## CH3CHCH(ads) → CH3CCH(ads) + H(ads) on Si-terminated CoSi2(111)
rev-vdW-DF2 results
C-H separation at the saddle point for the dissociating bond: 1.58 angstrom
imaginary frequency of the transition state (magnitude, rigid slab): 1270 cm⁻¹
net charge on the adsorbate at the saddle point (Bader partitioning): -1.37 e
zero-point energy correction to the forward activation energy: -0.18 eV

## amorphous phase of In-Ga-Zn-O with 4:2:3 cation stoichiometry, O atom (bonded to 2 In, 1 Ga and 1 Zn; 3.00 Å from the defect) at interstitial H (charge +1; as a hydroxyl; nearest metals Zn at 2.4 Å, In at 2.4 Å, In at 2.7 Å, In at 2.8 Å and In at 3.0 Å)
HSE06 on r2SCAN geometries results
remark: such values missed their lab check; a learned potential made the glass
oxygen-17 quadrupolar coupling C_Q: -3.18 MHz

## Me2NH on bare Pt(111), molecular adsorption, coverage 0.94 nm⁻²
r2SCAN+rVV10 results
closest bonding distance of adsorbate N to surface Pt: 2.13 angstrom
largest change in carbon-nitrogen bond length on adsorption: 0.026 angstrom

## InGaZnO4 in a low-density amorphous state at 4.75 g/cm³, O atom (neighbours Ga at 1.81 Å (which has 4 O), In at 2.04 Å (4 O), Zn at 2.40 Å (5 O); 3.43 Å from the defect) at an O vacancy (charge 0; the missing O was bonded to 1 In and 2 Zn; nearest metals In at 2.0 Å, Zn at 2.2 Å, Zn at 2.6 Å, Ga at 3.1 Å and Ga at 3.3 Å)
LAK with a full core hole on r2SCAN geometries results
remark: such values missed their lab check; a learned potential made the glass; includes a lasting rearrangement of the glass
oxygen K-edge absorption threshold shift ΔE relative to the same atom in the absence of the defect: -0.90 eV
O K-edge absorption centroid shift relative to the same atom without the defect: -0.26 eV

## β-phase ZrF4(100), reaction Zr* + 4 F* + 2 NH3(g) → Zr vacancy + ZrF4(NH3)2(g) at a top Zr atom (originally bonded to 6 F), 1.54 nm² slab cell
ωB97M-V//r2SCAN+rVV10 results
remark: not checked against measurements
net reaction energy per atom removed: 1.59 eV

## dicobalt hexacarbonyl tert-butylacetylene adsorbed on amorphous HfO2 with 6.7 OH per nm², molecular adsorption, coverage 0.42 nm⁻²
RPBE-D3//r2SCAN+rVV10 results
remark: not checked against measurements; one small patch, and a learned potential made the glass
energy of adsorption, negative when adsorption is favorable: -1.08 eV

## bond scission of adsorbed CH2NCH that gives CH2N* and CH* on Si-terminated MoSi2(112) with the tetragonal crystal structure
r2SCAN+rVV10//rev-vdW-DF2 results
remark: not checked against measurements; the surface itself rearranges
ΔE_rxn (species adsorbed separately): -0.66 eV

## low quartz (silicon dioxide), vacancy-Li pair (Va_Si–Li_i), most stable configuration of each charge state
HSE06 results
remark: the supercell may bias an open shell's anisotropy; not checked against measurements
variation in defect formation energy with Fermi level at the top of the valence band, charge state -2, isotropic volume change of -1.5%: 37 meV
variation in defect formation energy with Fermi level at the top of the valence band, charge state -2, isotropic volume change of +1.5%: -46 meV
formation energy at -2% (001) biaxial strain relative to the unstrained crystal, charge state -2, Fermi level at the valence band maximum: 172 meV
strain-induced shift in formation energy for the lowest-energy defect orientation, uniaxial stress along [100], -1% strain, q = -2, EF = E_VBM: 9 meV
strain-induced shift in formation energy for the lowest-energy defect orientation, uniaxial stress along [100], +1% strain, q = -2, EF = E_VBM: -122 meV

## the aqueous cleavage of the Si-N bond of SiF3-NH2 (a cluster model of silicon nitride) by OH⁻, 3 further explicit waters, etchant at 1 mol/L, associative path
PBE0-D3(BJ)/SMD//B3LYP-D4 results
remark: this method missed its lab check; ωB97M-V's Si-N barriers are far below those from measured etch rates
activation free energy at 25 °C (largest rise from the reactants or any earlier minimum): 40.9 kJ/mol
log10 of the pseudo-first-order Eyring rate constant per bond in s⁻¹ at 25 °C and 1 mol/L etchant: 5.6

## amorphous Al2O3 with 7.2 OH per nm², reaction O-H* + Ru(EtCp)2 → O-Ru(EtCp)* + EtCpH (Ru(EtCp)2 = bis(ethylcyclopentadienyl)ruthenium) at a full inhibitor layer of acetic acid (bound by AcOH + OH* → C2H3O2* + H2O; 5.4 per nm²), 1.11 nm² cell, gas at 10 Pa
transition-state theory on optB88-vdW//r2SCAN+rVV10 results
remark: not checked against measurements; crowded by its periodic images; from a constrained structure, not a true saddle; one patch of a glass that a learned potential made; the final products' energy is unknown; the reference layer relaxed to a lower form; the slab has a lower form; with estimated vibrations
log10 of the site-normalised net rate (s⁻¹) at 150 °C, parallel reactions not considered: -62.4
log10 of the site-normalised net rate (s⁻¹) at 250 °C, parallel reactions not considered: -50.9
log10 of the site-normalised net rate (s⁻¹) at 350 °C, parallel reactions not considered: -43.2

## Si(110), with one H on each top Si atom, reaction SiH4 → SiH3* + H* (opening one of the surface's Si-Si bonds), 1.25 nm² cell
ωB97M-V//r2SCAN+rVV10 results
remark: not checked against measurements
reaction energy before product desorption, relative to the separated reactants: 0.80 eV

## C(ads) on the Rh (100) facet, carbon coverage of 1.7 nm⁻², most stable position
RPBE on rescaled rev-vdW-DF2 geometries results
remark: the same calculation in rev-vdW-DF2 missed its lab check on pure metals
C adsorption energy relative to gas-phase CH4 − 2 H2 (negative = exothermic): 0.94 eV

## reaction MoCl4(g) + 2 chd(g) → Mo(s) + 2 C6H6(g) + 4 HCl(g), chd: 1,3-cyclohexadiene
r2SCAN+rVV10//rev-vdW-DF2 results
remark: this method missed its lab check, putting depositions too far uphill
E_elec(products) − E_elec(reactants): 0.57 eV
free energy of reaction, ΔGr, at 200 °C and a partial pressure of 1 bar for each gas: -1.47 eV
free energy of reaction, ΔGr, at 300 °C and a partial pressure of 1 bar for each gas: -1.82 eV
free energy of reaction, ΔGr, at 400 °C and a partial pressure of 1 bar for each gas: -2.17 eV

## amorphous phase of In-Ga-Zn-O with 1:3:6 cation stoichiometry, O atom (neighbours Ga at 1.84 Å (which has 4 O), Ga at 1.87 Å (4 O), Zn at 2.01 Å (5 O)), defect-free quenched configuration #1, spectral broadening 1 eV, measured ZnO peak used as the energy calibration standard
LAK with a full core hole on r2SCAN geometries results
remark: such values missed their lab check; a learned potential made the glass
oxygen K-edge photoabsorption onset (defined by σ reaching 0.25 Mb): 532.25 eV
spectral centroid Ec of the oxygen K-edge absorption in the range 528 to 548 eV: 538.73 eV
photon energy of the 1st of 4 absorption maxima at the oxygen K edge: 534.5 eV
hν at the 2nd of 4 O K-edge absorption maxima: 537.2 eV
O K-edge XANES peak position (peak 3 of 4): 539.6 eV
position of the 4th of 4 absorption peaks at the O K edge: 543.3 eV

## gaseous [MgF2]2
PBE0-D3(BJ) results
molecular dipole: 0.03 D
HOMO level: -9.97 eV
theoretical frontier orbital energy gap: 8.09 eV
zero-point vibrational correction: 26.3 kJ/mol
absolute entropy at 298 K (standard state): 354 J/(mol K)
strongest IR band position (harmonic): 770 cm⁻¹

## LiTaO3 in R3c, LiNbO3-type structure, in shear on (0001) along [2-1-10], other stresses relaxed
PBEsol results
true (Cauchy) shear stress when sheared by 1.4%: 1.29 GPa
true (Cauchy) shear stress when sheared by 3.5%: 3.20 GPa
true (Cauchy) shear stress when sheared by 7%: 6.07 GPa
true (Cauchy) shear stress when sheared by 10.5%: 8.30 GPa
true (Cauchy) shear stress when sheared by 12.2%: 8.96 GPa
true (Cauchy) shear stress when sheared by 14%: 9.23 GPa

## an isolated pair of neutral Fe and Re atoms, lowest electronic state found, relative to the separate atoms
scalar-relativistic ωB97M-V results
remark: not checked against measurements
energy relative to the separated atoms at R = 0.3 Å: 10658.4 eV
energy relative to the separated atoms at R = 0.35 Å: 7057.6 eV
energy relative to the separated atoms at R = 0.4 Å: 4768.8 eV
energy relative to the separated atoms at R = 0.45 Å: 3321.1 eV
energy relative to the separated atoms at R = 0.5 Å: 2379.0 eV
energy relative to the separated atoms at R = 0.6 Å: 1281.6 eV

## (Al + F)-doped rutile TiO2 (16-f.u. cell, 1 Ti replaced with Al, 1 O replaced with F), lowest-energy configuration in the search, zero-stress geometry, symmetry Cm, a ≤ b along the parent rutile axes
r2SCAN+rVV10 results
remark: not checked against measurements; undoped rutile TiO2 comes out much too soft; includes local shifts around the defects
mean polar off-centring of titanium along the a axis: 0.014 angstrom
b component of the average Ti polar displacement: 0.014 angstrom
mean Ti polar displacement along the c axis: 0.016 angstrom

## gas-phase reaction SnH3(NEt2) → SnH3(NHEt) + C2H4
r2SCAN-D4//PBE0-D3(BJ) results
remark: not checked against measurements
reaction enthalpy ΔHr at T = 298 K: 78.3 kJ/mol

## CuAl2 (copper dialuminide) in I4/mcm, Hf diffusion via vacancies, on the Al sublattice, in a pair with one Al vacancy
RPBE on r2SCAN geometries results
remark: the same calculation in r2SCAN missed its lab check
activation energy of diffusion at a fixed vacancy concentration: 0.60 eV

## SiOCH3(ads) → CH3O(ads) + Si(ads) on Si-terminated TaSi2(10-12)
harmonic transition-state theory on rev-vdW-DF2 results
remark: this method missed its lab check on barriers
log10 of the forward rate constant in s⁻¹ at 200 °C: 3.8
log10 of the forward rate constant in s⁻¹ at 300 °C: 5.2
log10 of the forward rate constant in s⁻¹ at 400 °C: 6.1
log10 of the backward rate constant in site⁻¹ s⁻¹ at 300 °C and unit coverages: 4.5

## SiH(NMe2)3 adsorbed on a free monolayer of h-BN, molecular adsorption, coverage 0.74 nm⁻²
r2SCAN+rVV10 results
net charge of the adsorbed species by Bader partitioning: -0.01 e
VL shift upon adsorption: 0.11 eV

## single Pd adatom on freestanding monolayer graphene with a divacancy edged by 4 alternating N and O dopants, as adsorbed
r2SCAN+rVV10 results
Bader charge on the Pd atom: 0.45 e
r_min(Pd–N): 2.16 angstrom

## solid C12H28GeO4 (SMILES CC(C)[O][Ge]([O]C(C)C)([O]C(C)C)[O]C(C)C), I41/a molecular crystal with 2 formula units in the primitive unit cell
r2SCAN+rVV10//rev-vdW-DF2 results
remark: the same calculation in rev-vdW-DF2 missed its lab check on differences between like compounds; melting and decomposition are ignored
log10 vapour pressure (Pa) at 0 °C: -1.3
log10 vapour pressure (Pa) at 25 °C: 0.4
log10 vapour pressure (Pa) at 50 °C: 1.8
log10 vapour pressure (Pa) at 100 °C: 4.0
sublimation temperature T_sub at a vapour pressure of 1 mmHg: 330 K